| formula | system | functional | remark | shortest bond from adsorbate Cl to surface Zn [Å] | shortest bond from adsorbate Ti to surface F [Å] | shortest bond from adsorbate Ti to surface O [Å] | largest change in Ti-Cl bond length on adsorption [Å] |
|---|---|---|---|---|---|---|---|
| TiCl4 adsorbed on fluorinated wurtzite ZnO(10-10), with 11.9 F per nm² | coverage 0.75 per nm², intact | r2SCAN+rVV10 | partly dissociated, with a bond stretched by over 18%; the surface is metastable, as it has a lower form; at best metastable, as a reacted form is lower in r2SCAN+rVV10; a bond of the surface opens | 2.36 | 2.02 | 1.91 | 0.565 |